Simulation summary

Q: What does ωB97X-D3(BJ) give for the gas-phase protolysis Ir(EtCp)(chd) + HCl → Ir(chd)Cl + EtCpH (EtCpH: 1-ethylcyclopentadiene, chd: 1,3-cyclohexadiene)?
A: The molar activation entropy from infinitely separated reactants along the singlet reaction path at 1 bar and 298 K is -144.8 J/(mol K) and the ZPE contribution to ΔH‡ relative to the separated reactants on the singlet surface is 6.6 kJ mol⁻¹.

Task: estimate the ωB97X-D3(BJ) result for GeCl4 + Si2H6 → GeHCl3 + SiH3SiH2Cl (gas-phase ligand exchange).
Answer: molar activation entropy from infinitely separated reactants along the singlet reaction path at 1 bar and 298 K -141.0 J/(mol K) and ZPE contribution to ΔH‡ relative to the separated reactants on the singlet surface 3.3 kJ mol⁻¹